- 4H-silicon carbide, point defect $\mathrm{Mg_{C}}$, 4H polytype, quasi-cubic (k) C site, charge +4, Mg relaxed off the site, like an interstitial beside a vacancy: DFT-PBEsol (remark: from a small supercell, whose images affect the defect strongly) minimum magnesium–carbon separation within the combined coordination environment of Mg and its starting site 2.16 angstrom, minimum magnesium–silicon separation within the combined coordination environment of Mg and its starting site 2.35 angstrom, Mg–Si distance for the 2nd to 3rd nearest Si atoms among the neighbors of Mg and of its initial site 2.46 angstrom, interatomic distance between Mg and the 4th nearest of the silicon atoms neighboring it or its starting position 2.86 angstrom